First-principles data

* CaCuV4O12 (P-1), -1.5% biaxial strain in the (001) plane: LDA magnetic moment 0.00 μB/atom
* GeN8Si5 (Pm, no. 6), biaxial ε_∥ = +3%, (010) plane: PET-MAD-S 1.6 (machine-learned potential) energy relative to the unstrained cell 30.53 meV/atom, mean in-plane stress, positive in tension 14.66 GPa
* NbO2 (I4_1/amd, no. 141): r2SCAN lattice constant a 4.014 Å, lattice constant c 8.802 Å, density 5.851 g/cm³, mean distance to the nearest neighbour 2.007 Å, shortest distance from O to its first shell of neighbours 2.007 Å, longest distance from O to its first shell of neighbours 2.151 Å [experiment: NbO2 (tetragonal, I41/a): density 5.951 g/cm³ (298 K, X-ray density)]
* Os4PdRu (Cmme, no. 67): WC (remark: doubtful) magnetic moment 0.00 μB/atom
* h-BN (P6_3/mmc, no. 194), [11-20] axis strained uniaxially by -1.6%: GFN1-xTB (tight binding) electron effective mass 0.71 m_e
* O5SiW (I4mm, no. 107), pressurized to 10 GPa: PBEsol volume 14.0 Å³/atom
* Ga4P3As (P-4m2), -2.4% biaxial strain in the (001) plane, other dimensions held: LDA calculated smallest direct gap 1.302 eV
* AsIn4PSb2 (I-4, no. 82): LDA lattice constant a 6.204 Å, lattice constant c 12.33 Å, density 5.659 g/cm³, mean distance to the nearest neighbour 2.616 Å, shortest distance from As to its first shell of neighbours 2.621 Å, longest distance from As to its first shell of neighbours 2.621 Å
* LuTaO4 (I-4m2): r2SCAN hole mass (harmonic mean over directions) 2.946 m_e
* Fe2MnNi5Pd4 (Pmm2, no. 25), biaxial ε_∥ = -1.2%, (100) plane: PBEsol magnetic moment 1.17 μB/atom
* MoNb2S8W, nanosheet, -0.5% equibiaxial in-plane strain: GFN1-xTB (tight binding) calculated band gap 0.00 eV
* Co4CuNi3 (Pmmm, no. 47), pressurized to 2 GPa: SevenNet-l3i5 (machine-learned potential) volume 10.9 Å³/atom